First-principles data

## LiPrCo26Ni14Al4B12 (space group R3m), (0001) surface plane
RPBE results
γ_surf: 1.74 J/m2

## Bi2Cd3OF10 (space group Pm)
hybrid DFT (HSE06) results
theoretical min. direct gap: 3.98 eV